DFT-HSE06 predicts that near-interface Al_Zn plus H in an a-Al2O3/a-InGaZn4O7 stack (in the amorphous InGaZn4O7, 6.7 Å away from interface 1) (remark: one site in one model; shallow levels aren't counted) has a lowest-formation-energy charge state across the whole amorphous InGaZn4O7 band gap of 2 e.
DFT-r2SCAN predicts that an O vacancy with added 2 H near the interface of amorphous HfO2 on amorphous InGaZn4O7 (5.4 Å into the amorphous HfO2 from interface 1) (remark: one site in one model; shallow levels aren't counted; the passivant doesn't stay bonded at the defect; the defect moves or rebonds away from this site) has a lowest-formation-energy charge state across the whole amorphous InGaZn4O7 band gap of 4 e.